crystal, symmetry, functional, formation energy [eV per atom]
RbS3Ta, #36, DFT-r2SCAN, -1.34
F6NiTc, #163, r2SCAN+U, -2.42
ClGeH6P, #160, r2SCAN+D4, -0.14
PtTa2Se7, C2/m, DFT-r2SCAN, -0.72
LaScSi, I4/mmm, DFT-PBE, -0.62
CoFe3P2Zr, #160, DFT-r2SCAN, -0.60
GdIrGe, Pnma, DFT-r2SCAN, -0.94
KSO3F·H2O, #9, r2SCAN+rVV10, -1.68